First-principles data

| Crystal | Case | Functional | Remark | Result |
|---|---|---|---|---|
| Ru(CH2CHCHCH2)(CO)3* → Ru(CO)3* + CH2CHCHCH2* on Ru(0001) precovered with 10.1 H atoms/nm² | lateral cell area: 1.59 nm² | RPBE//rev-vdW-DF2 | a ligand is bound by another atom than usual; the barrier may be too high, as the path starts above the reactants' lowest state; the search may have missed a lower arrangement of the layer; no saddle was found on the path | Ea along the proposed path (from the adsorbed reactant) 0.64 eV |
| the reaction Ir(acac)(CO)2* → Ir(CO)2* + acac* on Ir(211) precovered with 4.4 Al per nm² | 1.82 nm² cell, acac: acetylacetonate | optB88-vdW//rev-vdW-DF2 | the same calculation in rev-vdW-DF2 missed its lab check on clean surfaces' barriers; an adsorbed state may be short-lived; no saddle, as the path falls straight to the products | Ea along the proposed path (from the adsorbed reactant) 0.10 eV |
| reaction PtCl2(CO)2* → PtCl(CO)2* + Cl* on Si-terminated PtSi(011) (axes b < a < c) precovered with 5.7 I per nm² | lateral cell area: 1.58 nm² | r2SCAN+rVV10//rev-vdW-DF2 | the same calculation in rev-vdW-DF2 missed its lab check on clean surfaces' barriers; the surface itself rearranges; it may split as it lands; the barrier may be far too high, as the top wasn't joined to the reactant; no saddle, as the path falls straight to the products | Ea along the proposed path (from the adsorbed reactant) 0.73 eV |
| surface step SiH3CH3* → SiH2CH3* + H* on the Ni termination of δ-Ni2Si(100) (cell axes b < a < c) covered beforehand with 5.7 CO per nm² | lateral cell area: 1.05 nm² | RPBE//rev-vdW-DF2 | the layer rearranges into a higher form than its reference, and a lower one may exist; no saddle was found on the path; the top lies below the separated reactants or products | Ea along the proposed path (from the adsorbed reactant) 0.07 eV; proposed-path E_max relative to infinitely separated product adsorbates -0.07 eV; highest energy on the proposed pathway, relative to the vapour-phase reactant -0.39 eV; gas-referenced peak energy of the proposed pathway relative to that on the bare surface 0.48 eV |
| the reaction Al(CH3CH(CH2)CH3)2I* → Al(CH3CH(CH2)CH3)I* + CH3CH(CH2)CH3* on Al/Cu-terminated η2-CuAl(001) (axes b < c < a) | - | rev-vdW-DF2 | this method missed its lab check; no saddle was found on the path | Ea along the proposed path (from the adsorbed reactant) 0.05 eV; highest energy on the proposed pathway, relative to the vapour-phase reactant -1.92 eV |
| the reaction Ni(PF3)4* → Ni(PF3)3* + PF3* on Ni/Si-terminated NiSi(111) precovered with 2.6 N(CH3)2 per nm² | 1.54 nm² cell | optB88-vdW//rev-vdW-DF2 | the same calculation in rev-vdW-DF2 missed its lab check on clean surfaces' barriers; no saddle was found on the path | Ea along the proposed path (from the adsorbed reactant) 0.97 eV; highest energy on the proposed pathway, relative to the vapour-phase reactant 0.23 eV |
| surface reaction AlH(CH3)2Cl_ads → AlH(CH3)Cl_ads + CH3_ads on NiAl(100), Al termination | - | optB88-vdW//rev-vdW-DF2 | the same calculation in rev-vdW-DF2 missed its lab check; a bond is so stretched that an adsorbate may be little more than its pieces; the path may not begin at the reactant's pose; no saddle, as the path falls straight to the products; the top lies below the separated reactants or products | Ea along the proposed path (from the adsorbed reactant) -0.02 eV |
| conversion of surface-bound SiH4 to surface-bound SiH3 and one H adatom on Mo(110) with acac preadsorbed at an areal density of 2.3 nm⁻² | 1.75 nm² cell, acac: acetylacetonate | optB88-vdW//rev-vdW-DF2 | the same calculation in rev-vdW-DF2 missed its lab check on clean surfaces' barriers; an adsorbed state may be short-lived; it may split as it lands; the layer has a lower arrangement that the search missed; no saddle, as the path falls straight to the products | Ea along the proposed path (from the adsorbed reactant) 0.04 eV |
| surface reaction Al(CH3)F_ads → AlF_ads + CH3_ads at the Al/Ru-terminated (110) surface of RuAl | - | rev-vdW-DF2 | this method missed its lab check; no saddle, as the path falls straight to the products | Ea along the proposed path (from the adsorbed reactant) 0.00 eV |
| reaction AlCl3* → AlCl2* + Cl* on Al-terminated γ-TiAl(110) precovered with 8.8 CH3 per nm² | lateral cell area: 1.37 nm² | rev-vdW-DF2 | this method missed its lab check on clean surfaces' barriers; the surface itself rearranges; the layer rearranges into a lower form than its reference; the layer has a lower arrangement that the search missed; counts from the reactant's rearranged layer; the search may have missed a lower arrangement of the layer; may include a further rebuilding of the surface; the layer is metastable; no saddle, and the path may rise further | Ea along the proposed path (from the adsorbed reactant) 0.13 eV |
| reaction Mo((CH3)3CN)2(N(CH3)2)2* → Mo((CH3)3CN)2(N(CH3)2)* + N(CH3)2* on Si-terminated tetragonal MoSi2(112) precovered with 3.6 I per nm² | lateral cell area: 1.65 nm² | rev-vdW-DF2 | this method missed its lab check on clean surfaces' barriers; no saddle was found on the path | Ea along the proposed path (from the adsorbed reactant) 0.95 eV |
| surface reaction SiF2I_ads → SiF2_ads + I_ads on Ti5Si3(0001), Si/Ti termination | - | optB88-vdW//rev-vdW-DF2 | the same calculation in rev-vdW-DF2 missed its lab check; the program warned about an electronic state; the barrier may be far too high, as the top wasn't joined to the reactant; no saddle, as the path falls straight to the products | Ea along the proposed path (from the adsorbed reactant) 0.71 eV |
| surface step Co(CO)3(NO)(ads) → Co(CO)2(NO)(ads) + CO(ads) on Co/Si-terminated CoSi(100) with a preadsorbed CO coverage of 3.4 nm⁻² | lateral cell area: 1.17 nm² | RPBE//rev-vdW-DF2 | an adsorbed state may be short-lived; it may split as it lands; no saddle, as the path falls straight to the products; further bonds break past the saddle | Ea along the proposed path (from the adsorbed reactant) 0.36 eV |
| surface reaction MoCl4(a) → MoCl3(a) + Cl(a) on the Si termination of Mo3Si(110) in the presence of 8.9 preadsorbed Si atoms per nm² | lateral cell area: 1.35 nm² | r2SCAN+rVV10//rev-vdW-DF2 | the same calculation in rev-vdW-DF2 missed its lab check on clean surfaces' barriers; no saddle was found on the path | Ea along the proposed path (from the adsorbed reactant) 0.08 eV; highest energy on the proposed pathway, relative to the vapour-phase reactant -2.19 eV; gas-referenced peak energy of the proposed pathway relative to that on the bare surface 0.67 eV |
| reaction AlH3(N(CH3)3)* → AlH2(N(CH3)3)* + H* on Al-terminated Al3Ta(110) precovered with 17.9 Ta per nm² | lateral cell area: 1.4 nm² | RPBE//rev-vdW-DF2 | a bond is so stretched that an adsorbate may be little more than its pieces; an adsorbed state may be short-lived; it may split as it lands; no saddle, as the path falls straight to the products | Ea along the proposed path (from the adsorbed reactant) 0.09 eV |
| the reaction CH2CCH* → CH2C* + CH* on Pt(111) | - | rev-vdW-DF2 | this method missed its lab check; the barrier may be far too high, as the top wasn't joined to the reactant; no saddle, as the path falls straight to the products | Ea along the proposed path (from the adsorbed reactant) 1.08 eV |
| surface reaction Al(C2H5)3_ads → Al(C2H5)2_ads + C2H5_ads at the Al/Co-terminated (110) surface of CoAl | - | r2SCAN+rVV10//rev-vdW-DF2 | the same calculation in rev-vdW-DF2 missed its lab check; no saddle, as the path falls straight to the products; the slab's lower magnetic state isn't used; the top lies below the separated reactants or products | Ea along the proposed path (from the adsorbed reactant) -0.11 eV |
| the reaction AlI3* → AlI2* + I* on Al/Rh-terminated RhAl(110) | - | optB88-vdW//rev-vdW-DF2 | the same calculation in rev-vdW-DF2 missed its lab check; it probably has a faster way to split; no saddle, as the path falls straight to the products; the top lies below the separated reactants or products | Ea along the proposed path (from the adsorbed reactant) -0.05 eV |
| Al(CH3)F(ads) → AlF(ads) + CH3(ads) on Rh(100) | - | optB88-vdW//rev-vdW-DF2 | the same calculation in rev-vdW-DF2 missed its lab check; no saddle was found on the path | Ea along the proposed path (from the adsorbed reactant) 0.00 eV |
| reaction Al(N(CH3)2)2(Me-amd)* → Al(N(CH3)2)2* + Me-amd* on Al-terminated Ni2Al3(10-11) | Me-amd: N,N'-dimethylacetamidinate | optB88-vdW//rev-vdW-DF2 | the same calculation in rev-vdW-DF2 missed its lab check; the barrier may be far too high, as the path may not begin at the reactant's lowest pose; no saddle, as the path falls straight to the products | Ea along the proposed path (from the adsorbed reactant) 0.49 eV; highest energy on the proposed pathway, relative to the vapour-phase reactant -2.84 eV |
| elementary step SiClN(C(CH3)(NCH3))(CH3)* → Cl* + SiN(C(CH3)(NCH3))(CH3)* on Sc/Si-terminated ScSi(010), axis setting c < a < b | - | RPBE//rev-vdW-DF2 | no saddle was found on the path | Ea along the proposed path (from the adsorbed reactant) 0.00 eV |
| elementary step RhF6* → F* + RhF5* on an Si-terminated MnP-type RhSi(011) slab (lattice setting b < a < c) carrying 12.6 preadsorbed Si per nm² | lateral cell area: 1.58 nm² | optB88-vdW//rev-vdW-DF2 | the same calculation in rev-vdW-DF2 missed its lab check on clean surfaces' barriers; the surface itself rearranges; the layer rearranges into a higher form than its reference, and a lower one may exist; an adsorbed state may be short-lived; it may split as it lands; the search may have missed a lower arrangement of the layer; no saddle was found on the path; further bonds break past the saddle | Ea along the proposed path (from the adsorbed reactant) 0.00 eV |
| the reaction Ti(CH3NCH2)* → Ti* + CH3NCH2* on Si/Ti-terminated C54-TiSi2(131) (axes a < b < c) | - | r2SCAN+rVV10//rev-vdW-DF2 | the same calculation in rev-vdW-DF2 missed its lab check; no saddle was found on the path | Ea along the proposed path (from the adsorbed reactant) 0.72 eV |
| adsorbed AlH3I → adsorbed AlH2I + adsorbed H on θ-CuAl2(101) with Al/Cu termination | - | optB88-vdW//rev-vdW-DF2 | the same calculation in rev-vdW-DF2 missed its lab check; no saddle was found on the path | Ea along the proposed path (from the adsorbed reactant) 0.11 eV |